Simulation summary

dolomite-type SrSnB₂O₆, temperature: 300, mass of: Sr, mass: 40.1 / Boltzmann equation in the hybrid HSE06, with Sr's mass set to 40.1 / mean lattice thermal conductivity at 300 K by the Boltzmann equation in HSE06, with one element's mass changed 8.33 W/(m K) / lattice thermal conductivity in its best direction at 300 K by the Boltzmann equation in HSE06, with one element's mass changed 9.92 W/(m K) / lattice thermal conductivity in its worst direction at 300 K by the Boltzmann equation in HSE06, with one element's mass changed 5.16 W/(m K) / ratio of the best direction's lattice thermal conductivity to the worst's at 300 K by the Boltzmann equation in HSE06, with one element's mass changed 1.92 / mean lattice thermal conductivity with one isotope of each element at 300 K by the Boltzmann equation in HSE06, with one element's mass changed 8.47 W/(m K) / mean width of the phonons, as a share of their frequency, at 300 K by the Boltzmann equation in HSE06, with one element's mass changed 1.54 %
orthorhombic Ta₂Ba₂O₇ (Cmcm, No. 63), temperature: 300, mass of: Ba, mass: 27.0 / Boltzmann equation in the hybrid HSE06, with Ba's mass set to 27 / mean lattice thermal conductivity at 300 K by the Boltzmann equation in HSE06, with one element's mass changed 3.86 W/(m K) / mean lattice thermal conductivity with one isotope of each element at 300 K by the Boltzmann equation in HSE06, with one element's mass changed 3.86 W/(m K) / mean width of the phonons, as a share of their frequency, at 300 K by the Boltzmann equation in HSE06, with one element's mass changed 2.78 % / share of the lattice thermal conductivity that is tunnelling between modes at 300 K by the Boltzmann equation in HSE06, with one element's mass changed 14.80 % / share of the heat-carrying phonons' scattering that is by four-phonon collisions at 300 K by the Boltzmann equation in HSE06, with one element's mass changed 8.6 % / free path beyond which half of the heat is carried at 300 K by the Boltzmann equation in HSE06, with one element's mass changed 9.0 nm
baddeleyite-type HfO₂, temperature: 300, grain: 20, mass of: Hf, mass: 91.2 / Boltzmann equation in the hybrid HSE06, with Hf's mass set to 91.2 / mean lattice thermal conductivity at 300 K by the Boltzmann equation in HSE06, with one element's mass changed 12.23 W/(m K) / lattice thermal conductivity in its best direction at 300 K by the Boltzmann equation in HSE06, with one element's mass changed 13.07 W/(m K) / lattice thermal conductivity in its worst direction at 300 K by the Boltzmann equation in HSE06, with one element's mass changed 10.77 W/(m K) / ratio of the best direction's lattice thermal conductivity to the worst's at 300 K by the Boltzmann equation in HSE06, with one element's mass changed 1.21 / mean lattice thermal conductivity with one isotope of each element at 300 K by the Boltzmann equation in HSE06, with one element's mass changed 12.26 W/(m K) / mean width of the phonons, as a share of their frequency, at 300 K by the Boltzmann equation in HSE06, with one element's mass changed 1.45 %
iridarsenite (IrAs₂) (P2₁/c, No. 14), temperature: 300, mass of: Ir, mass: 74.9 / Boltzmann equation in the hybrid HSE06, with Ir's mass set to 74.9 / mean lattice thermal conductivity at 300 K by the Boltzmann equation in HSE06, with one element's mass changed 47.63 W/(m K) / lattice thermal conductivity in its best direction at 300 K by the Boltzmann equation in HSE06, with one element's mass changed 51.24 W/(m K) / lattice thermal conductivity in its worst direction at 300 K by the Boltzmann equation in HSE06, with one element's mass changed 41.81 W/(m K) / ratio of the best direction's lattice thermal conductivity to the worst's at 300 K by the Boltzmann equation in HSE06, with one element's mass changed 1.23 / mean lattice thermal conductivity with one isotope of each element at 300 K by the Boltzmann equation in HSE06, with one element's mass changed 47.72 W/(m K) / mean width of the phonons, as a share of their frequency, at 300 K by the Boltzmann equation in HSE06, with one element's mass changed 0.16 %
orthorhombic Cd₃SeS₂ (Imm2, No. 44), temperature: 300, grain: 20, mass of: Cd, mass: 200.6 / Boltzmann equation in the hybrid HSE06, with Cd's mass set to 200.6 / mean lattice thermal conductivity at 300 K by the Boltzmann equation in HSE06, with one element's mass changed 9.61 W/(m K) / lattice thermal conductivity in its best direction at 300 K by the Boltzmann equation in HSE06, with one element's mass changed 9.90 W/(m K) / lattice thermal conductivity in its worst direction at 300 K by the Boltzmann equation in HSE06, with one element's mass changed 9.28 W/(m K) / ratio of the best direction's lattice thermal conductivity to the worst's at 300 K by the Boltzmann equation in HSE06, with one element's mass changed 1.07 / mean lattice thermal conductivity with one isotope of each element at 300 K by the Boltzmann equation in HSE06, with one element's mass changed 9.99 W/(m K) / mean width of the phonons, as a share of their frequency, at 300 K by the Boltzmann equation in HSE06, with one element's mass changed 0.87 %
monoclinic HgGd₂O₄ (C2/m, No. 12), temperature: 300, mass of: Hg, mass: 50.0 / Boltzmann equation in the hybrid HSE06, with Hg's mass set to 50 (remark: without scattering by spins) / mean lattice thermal conductivity at 300 K by the Boltzmann equation in HSE06, with one element's mass changed 4.96 W/(m K) / lattice thermal conductivity in its best direction at 300 K by the Boltzmann equation in HSE06, with one element's mass changed 5.73 W/(m K) / lattice thermal conductivity in its worst direction at 300 K by the Boltzmann equation in HSE06, with one element's mass changed 4.10 W/(m K) / ratio of the best direction's lattice thermal conductivity to the worst's at 300 K by the Boltzmann equation in HSE06, with one element's mass changed 1.40 / mean lattice thermal conductivity with one isotope of each element at 300 K by the Boltzmann equation in HSE06, with one element's mass changed 4.98 W/(m K) / lattice thermal conductivity along a at 300 K by the Boltzmann equation in HSE06, with one element's mass changed 4.98 W/(m K)
ilmenite-type LiAsO3 (R-3), temperature: 300, mass of: Li, mass: 24.3 / Boltzmann equation in the hybrid HSE06, with Li's mass set to 24.3 / mean lattice thermal conductivity at 300 K by the Boltzmann equation in HSE06, with one element's mass changed 13.30 W/(m K) / lattice thermal conductivity in its best direction at 300 K by the Boltzmann equation in HSE06, with one element's mass changed 18.14 W/(m K) / lattice thermal conductivity in its worst direction at 300 K by the Boltzmann equation in HSE06, with one element's mass changed 3.62 W/(m K) / ratio of the best direction's lattice thermal conductivity to the worst's at 300 K by the Boltzmann equation in HSE06, with one element's mass changed 5.01 / mean lattice thermal conductivity with one isotope of each element at 300 K by the Boltzmann equation in HSE06, with one element's mass changed 13.42 W/(m K) / mean width of the phonons, as a share of their frequency, at 300 K by the Boltzmann equation in HSE06, with one element's mass changed 2.40 %
double perovskite Ba2MnMoO6 (Fm-3m), temperature: 300, mass of: Mo, mass: 127.6 / Boltzmann equation in the hybrid HSE06, with Mo's mass set to 127.6 (remark: without scattering by spins) / mean lattice thermal conductivity at 300 K by the Boltzmann equation in HSE06, with one element's mass changed 3.30 W/(m K) / lattice thermal conductivity in its best direction at 300 K by the Boltzmann equation in HSE06, with one element's mass changed 3.30 W/(m K) / lattice thermal conductivity in its worst direction at 300 K by the Boltzmann equation in HSE06, with one element's mass changed 3.30 W/(m K) / ratio of the best direction's lattice thermal conductivity to the worst's at 300 K by the Boltzmann equation in HSE06, with one element's mass changed 1.00 / mean lattice thermal conductivity with one isotope of each element at 300 K by the Boltzmann equation in HSE06, with one element's mass changed 3.32 W/(m K) / lattice thermal conductivity along a at 300 K by the Boltzmann equation in HSE06, with one element's mass changed 3.30 W/(m K)